We ran r²SCAN on Hf12O23 [P1] and found that its formation energy is -3.70 eV per atom.